hybrid DFT (HSE06) run on amorphous HfO2 on amorphous In3GaZn2O8, added W atom (bonded to 6 O at 1.78 to 2.21 Å; 3.0 Å into the amorphous In3GaZn2O8 from the interface) at W on In's site with added H (charge +4; 4.5 Å into the amorphous In3GaZn2O8 from the interface) in a stack (remark: one small model of the interface; includes a wider rearrangement of the stack) finished: ground-state IAO charge of W = 2.02 e